With PBE with spin-orbit coupling, by independent particles and with the shift to HSE06's gap, at 589 nm, we obtain for Cu2LiI3 in Imm2, No. 44 (gap: HSE06, wavelength: 589, thickness: 500) a SOC-included sub-direct-gap refractive index at 589 nm of 2.24 and a birefringence at 589 nm (if below the direct band gap, with SOC) of 0.032.